DFT results

Q: What does PBEsol on HSE06 geometries give for S on Ge's site next to a vacancy of Ge in diamond-cubic Ge (Fd-3m) (at the measured lattice, charge -1, spin 1/2, about Cs symmetry, nucleus: Ge with 4 Ge at 2.45 to 2.46 Å, 4.28 Å from the atom with the most spin, mean of 2 alike) (remark: probably depends on the cell's size; sensitive to the k-mesh; the isotropic part lacks core polarization)?
A: The isotropic component of the germanium-73 hyperfine tensor is -4.42 MHz and the ⁷³Ge anisotropic hf coupling A_aniso (A∥ = A_iso + 2A_aniso) is -1.18 MHz.

Task: estimate the DD-PBE0 on HSE06 geometries result for substitutional zinc on the silicon site in zinc-blende SiGe (an ordered alloy, charge 0, spin 1, about C3v symmetry, nucleus: Ge with 3 Si at 2.37 to 2.40 Å and 1 Zn at 2.46 Å, with the most spin, mean of 3 alike) (remark: probably depends on the cell's size; the isotropic part lacks core polarization).
Answer: isotropic component of the germanium-73 hyperfine tensor -8.52 MHz and ⁷³Ge anisotropic hf coupling A_aniso (A∥ = A_iso + 2A_aniso) -3.57 MHz

Task: estimate the DFT-HSE06 result for N on O's site next to Si on Ge's site in rutile GeO2 (P42/mnm) (charge 0, spin 1/2, about C2v symmetry, nucleus: Ge with 6 O at 1.88 to 1.93 Å, 4.41 Å from the atom with the most spin) (remark: the isotropic part lacks core polarization).
Answer: isotropic component of the germanium-73 hyperfine tensor 1.16 MHz and ⁷³Ge anisotropic hf coupling A_aniso (A∥ = A_iso + 2A_aniso) 0.03 MHz